* TaW3Se8 (space group Imm2, orthorhombic): WC (remark: doubtful: it includes the strain energy of another functional's geometry) ΔHf -0.59 eV/atom
* Lu2Pt2In (space group P4/mbm, tetragonal): rMS-RPBEl ΔHf -1.08 eV/atom